## gas-phase ion-pair formation e⁻ + ScMe2(OH) → ScMe2⁺ + OH⁻ + e⁻
r2SCAN-D4//ωB97X-D3(BJ) results
remark: not checked against measurements
thermochemical threshold energy at 0 K: 9.72 eV